DFT results

Q: What does DD-r²SCANH with spin-orbit coupling give for Ba2Zr7O16 [R-3]?
A: The DD-r²SCANH Eg(min. direct) − Eg(fundamental) is 0.23 eV.

Q: What does DFT-HSE06 give for Yb(NO3)3 [P21/c]?
A: The calculated lowest direct bandgap is 3.99 eV.

Task: estimate the r²SCAN+U result for CoMn(PO4)2 [P21/m].
Answer: ΔHf -2.1 eV/atom

Q: What does r²SCANh give for CaMg17Zn18Se18S18 [P3m1]?
A: The ΔHf is -1.3 eV/atom.